La₃Ni₄Ge₄ [Immm, No. 71]; r2SCAN meta-GGA; mean vibrational wavenumber of the La sublattice: 99 cm-1; mean vibrational wavenumber of the Ni sublattice: 143 cm-1; mean vibrational wavenumber of the Ge sublattice: 161 cm-1